- HfAuIn (space group F-43m): HSE12 theoretical band-gap energy 0.70 eV
- MgZn2SeTe2 (space group P3m1): HSE12s theoretical band-gap energy 1.62 eV
- MgLaAg2 (space group Fm-3m): LAK theoretical band-gap energy 0.00 eV
- Hg5ZnS2Te4 (space group P3m1): M11 theoretical band-gap energy 3.55 eV
- Y2Ni2Cu (space group Immm): DFT-PBEsol theoretical band-gap energy 0.00 eV
- AuHg2AlS4 (space group I-42m): SCAN theoretical band-gap energy 0.16 eV
- Zn2Ga3AlO8 (space group R-3m), (0001) plane strained biaxially by -3%: DD-RSH-CAM theoretical band-gap energy 6.74 eV
- PdAgCu (space group P3m1): DFT-HSE06 theoretical band-gap energy 0.00 eV
- Si2GeS6 (space group Fdd2): DFT-HSE06 theoretical band-gap energy 3.80 eV
- wurtzite AlN (space group P63mc): r2SCAN+D3(BJ) theoretical band-gap energy 4.96 eV [experiment: band gap 6.2 eV (wurtzite, 300 K, direct)]
- NOF (space group P212121), pressure: 1.5 GPa: DD-r2SCANH (remark: doubtful: the cells may differ in a second way, such as a distortion that only some of them made, so their differences needn't come from the stated change) theoretical band-gap energy 6.13 eV
- BiNbO4 (space group I41/a): r2SCAN+D3(BJ)-ATM theoretical band-gap energy 3.20 eV [experiment: BiNbO4 (phase not stated): band gap 3.5 eV]
- BaAu2SnSe4 (space group I222): MS-PBEl theoretical band-gap energy 0.95 eV
- BaSrZrS4 (space group P21/m), same cell size and shape as BaSrTiS4: DFT-HSE06 theoretical band-gap energy 3.23 eV
- BiGaO3 (space group Cm), (001) plane strained biaxially by +1%: DFT-r2SCAN theoretical band-gap energy 2.68 eV
- Mo3TiC2Ge2 (space group P3m1), same cell size and shape as Nb3TiC2Ge2: DFT-HSE06 theoretical band-gap energy 0.00 eV